rhombohedral LiNaRbSb (R3m, #160) by PBEsol → elastic stiffness coefficient c44 3.99 GPa, Poisson's ratio νH in the Hill approximation 0.238, polycrystalline longitudinal sound velocity 2.962 km s⁻¹, polycrystalline transverse sound velocity 1.736 km s⁻¹, elastic-constant Debye temperature TD 175.8 K
tetragonal SnAg2BeO4 (I-4, #82) by MACE-MPA-0 (machine-learned potential) → elastic stiffness coefficient c44 13.84 GPa, Poisson's ratio νH in the Hill approximation 0.412, polycrystalline longitudinal sound velocity 4.299 km s⁻¹, polycrystalline transverse sound velocity 1.666 km s⁻¹, elastic-constant Debye temperature TD 236.2 K
trigonal ZrHfWO6 (P312, #149) by PET-OMat-S (machine-learned potential) → elastic stiffness coefficient c44 52.85 GPa, Poisson's ratio νH in the Hill approximation 0.385, polycrystalline longitudinal sound velocity 5.601 km s⁻¹, polycrystalline transverse sound velocity 2.420 km s⁻¹, elastic-constant Debye temperature TD 351.0 K
rhombohedral CdSn3SSe3 (R3m, #160) by SevenNet-l3i5 (machine-learned potential) → elastic stiffness coefficient c44 9.29 GPa, Poisson's ratio νH in the Hill approximation 0.345, polycrystalline longitudinal sound velocity 2.642 km s⁻¹, polycrystalline transverse sound velocity 1.286 km s⁻¹, elastic-constant Debye temperature TD 144.4 K
Nb4CP2N (P-3m1) by PET-OMat-S (machine-learned potential) → elastic stiffness coefficient c44 149.2 GPa, Poisson's ratio νH in the Hill approximation 0.303, polycrystalline longitudinal sound velocity 6.853 km s⁻¹, polycrystalline transverse sound velocity 3.643 km s⁻¹, elastic-constant Debye temperature TD 505.8 K
MgGaP (P4/nmm) by SevenNet-l3i5 (machine-learned potential) → elastic stiffness coefficient c44 16.54 GPa, Poisson's ratio νH in the Hill approximation 0.336, polycrystalline longitudinal sound velocity 4.749 km s⁻¹, polycrystalline transverse sound velocity 2.362 km s⁻¹, elastic-constant Debye temperature TD 294.0 K
rhombohedral Bi2BaNa4 (R-3m, #166) by SG4 → elastic stiffness coefficient c44 11.11 GPa, Poisson's ratio νH in the Hill approximation 0.237, polycrystalline longitudinal sound velocity 2.873 km s⁻¹, polycrystalline transverse sound velocity 1.686 km s⁻¹, elastic-constant Debye temperature TD 174.5 K
tetragonal Mg4AsSe2Cl (I4/mmm, #139) by PET-OMAD-S (machine-learned potential) → elastic stiffness coefficient c44 33.97 GPa, highest Gamma-point phonon wavenumber of the calculated cell 271.7 cm^-1, Poisson's ratio νH in the Hill approximation 0.238, polycrystalline longitudinal sound velocity 5.133 km s⁻¹, polycrystalline transverse sound velocity 3.009 km s⁻¹, elastic-constant Debye temperature TD 364.1 K